MoBr3* → MoBr2* + Br* on the Si-terminated tetragonal MoSi2(112) surface was studied in harmonic transition-state theory on r2SCAN+rVV10//rev-vdW-DF2 (remark: the same calculation in rev-vdW-DF2 missed its lab check on barriers), where its log10 k_fwd (s⁻¹) at 200 °C equals 11.5, its log10 k_fwd (s⁻¹) at 300 °C equals 11.6, its log10 k_fwd (s⁻¹) at 400 °C equals 11.7 and its log10 of the reverse rate constant in s⁻¹ at 300 °C, per site at unit coverages equals 7.2. the reaction Hdmap* → dmap* + H* on Si-terminated NiSi2(111) (Hdmap: 1-dimethylamino-2-propanol, dmap: 1-dimethylamino-2-propoxide) was studied in harmonic transition-state theory on RPBE//rev-vdW-DF2, where its log10 k_fwd (s⁻¹) at 200 °C equals 5.3, its log10 k_fwd (s⁻¹) at 300 °C equals 6.4, its log10 k_fwd (s⁻¹) at 400 °C equals 7.2, its log10 of the reverse rate constant in s⁻¹ at 300 °C, per site at unit coverages equals -0.9 and its common logarithm of the reaction probability per molecule striking the surface from the gas at 300 °C equals -12.9. Within unimolecular rate theory on ωB97M-V//PBE0-D3(BJ), gaseous AlH2(CH2CHCH2) (10 Pa in N2 carrier gas at 100 Pa) (remark: this method missed its lab check on main-group rates) is found to have a log10 of the total rate of unimolecular breakdown in one step, in s⁻¹, at 100 °C of -5.6, a log10 of the total rate of unimolecular breakdown in one step, in s⁻¹, at 200 °C of -1.7, a log10 of the total rate of unimolecular breakdown in one step, in s⁻¹, at 300 °C of 0.9, a log10 of the total rate of unimolecular breakdown in one step, in s⁻¹, at 400 °C of 2.7 and a temperature where the summed rate of all one-step unimolecular decomposition channels equals 0.01 s⁻¹ of 190 °C. Within B2GP-PLYP-D3(BJ)//ωB97X-D3(BJ), the gas-phase dissociative ionization e⁻ + Si(OMe) → Si + OCH3⁺ (rearranged) + 2 e⁻ (remark: not checked against measurements) is found to have an E_th (thermochemical, 0 K) of 11.72 eV.